DFT results

| Compound | Case | Method | Remark | Result |
|---|---|---|---|---|
| substrate-free Hf₀.₅Zr₀.₅O₂ film with a thickness of 6 cation layers, cut parallel to the (100) plane of the polar Pca21 crystal | polar axis: c, cation order: alternating Hf/Zr planes, cell: 2×1, adsorbates: none | r2SCAN on r2SCAN+rVV10 geometries | not checked against measurements | surface energy γ (mean of both faces) 1.6 J/m^2; excess energy over the monoclinic bulk crystal (space group P21/c) 476.9 meV per cation; energy of the parent bulk crystal relative to the bulk monoclinic (P21/c) phase 54.6 meV per cation; vacuum level step across the film (positive-polarization side minus negative-polarization side) -0.72 eV |
| slab model of the monoclinic ZrO₂ (1̄11) surface (P21/c, free-standing, 8 cation layers) | clean surface | r2SCAN on r2SCAN+rVV10 geometries | not checked against measurements | surface energy γ (mean of both faces) 1.1 J/m^2; excess energy over the monoclinic bulk crystal (space group P21/c) 196.9 meV per cation; absolute vacuum-level difference between the two surfaces 0.00 eV |
| slab model of the monoclinic HfO₂ (001) surface (P21/c, free-standing, 6 cation layers) | both in-plane lattice parameters strained by -3%, bare faces | r2SCAN on r2SCAN+rVV10 geometries | not checked against measurements | surface energy γ (mean of both faces, relative to the equally strained crystal) 1.6 J/m^2; total energy minus that of the strain-free bulk P21/c structure 512.8 meV per cation; bulk energy change from the unstrained monoclinic (P21/c) phase to the parent crystal at the slab's strain 99.1 meV per cation; absolute vacuum-level difference between the two surfaces 0.00 eV |